Calculated properties

Si–Si bond cleavage by water in the Si cluster model SiH2(SiH3)-SiH3 in the aqueous phase, etchant at 1 mol/L, no additional explicit waters, direct adduct-free path by LC-ωPBE-D3(BJ)/SMD//B3LYP-D4 (remark: this method missed its lab check) => Gibbs energy barrier at 25 °C (largest rise from the reactants or any minimum reached first) 193.2 kJ/mol, log10 of the Eyring rate per bond in s⁻¹ (25 °C, in pure water) -21.0
reaction of H3O⁺(aq) with the SiO2 model cluster Si(OH)F2-OSiH3 that hydrolyzes the Si–O bond, with 1 additional explicit H₂O, etchant 1 mol/L, alternative associative mechanism, not the lowest-barrier path found by DLPNO-CCSD(T)/CBS//B3LYP-D4 plus ωB97M-V/SMD solvation (remark: this method missed its lab check; with so few waters the barrier may be far off) => Gibbs energy barrier at 25 °C (largest rise from the reactants or any minimum reached first) 106.5 kJ/mol
neutral hydrolysis of the B–O bond of the borosilicate glass model cluster B(OH)2–OSi(OH)3 in water, 1 extra explicit H2O, pure water with no added etchant, stepwise via adduct by LC-ωPBE-D3(BJ)/SMD//B3LYP-D4 (remark: this method missed its lab check) => Gibbs energy barrier at 25 °C (largest rise from the reactants or any minimum reached first) 79.3 kJ/mol, log10 of the Eyring rate per bond in s⁻¹ (25 °C, in pure water) -1.1
aqueous cleavage of the Si-O bond of Si(OH)3-OSO2OH (a cluster model of SiO2 in sulfuric acid) by water (helped by NH3), 3 additional explicit H₂O, etchant at 1 mol L⁻¹, alternative pathway (associative) rather than the lowest found by r2SCAN-D4/SMD//B3LYP-D4 (remark: this method missed its lab check) => Gibbs energy barrier at 25 °C (largest rise from the reactants or any minimum reached first) 35.1 kJ/mol
the aqueous oxidation of the Si-Si bond of SiF3-SiH3 (a cluster model of silicon) by H2O2 with HF, 3 further explicit waters, etchant at 1 mol/L, its parts already together, multistep oxidation by PBE0-D3(BJ)/SMD//B3LYP-D4 (remark: this method missed its lab check) => Gibbs energy barrier at 25 °C (largest rise from the reactants or any minimum reached first) 50.1 kJ/mol, log10 of the Eyring rate per bond in s⁻¹ (25 °C, 1 mol/L of preassociated etchant) 4.0
the aqueous cleavage of the Si-Cl bond of Si(SiH3)3-Cl (a cluster model of silicon after a halogen's etch) by HF, 4 further explicit waters, etchant at 1 mol/L, an alternative to the lowest path found, direct path with no adduct by r2SCAN-D4/SMD//B3LYP-D4 (remark: this method missed its lab check) => Gibbs energy barrier at 25 °C (largest rise from the reactants or any minimum reached first) 38.4 kJ/mol
the aqueous cleavage of the Si-N bond of Si(OSiH3)(NH2)2-NHSiH3 (a cluster model of silicon oxynitride) by water (helped by H3PO4), 3 further explicit waters, etchant at 1 mol/L, associative path by LC-ωPBE-D3(BJ)/SMD//B3LYP-D4 (remark: this method missed its lab check; probably overstates the barrier, as another protonated group would leave first; another of the molecules may react from a side branch more easily; ωB97M-V's Si-N barriers are far below those from measured etch rates) => Gibbs energy barrier at 25 °C (largest rise from the reactants or any minimum reached first) 65.1 kJ/mol, log10 of the Eyring rate per bond in s⁻¹ (25 °C, 1 mol/L of etchant) 1.4
the aqueous cleavage of the Si-N bond of SiF3-N(SiH3)2 (a cluster model of silicon nitride) by HF2⁻, 6 further explicit waters, etchant at 1 mol/L, an alternative to the lowest path found, associative path by LC-ωPBE-D3(BJ)/SMD//B3LYP-D4 (remark: this method missed its lab check; rough, as a constrained structure stands in for a saddle; ωB97M-V's Si-N barriers are far below those from measured etch rates) => Gibbs energy barrier at 25 °C (largest rise from the reactants or any minimum reached first) 39.0 kJ/mol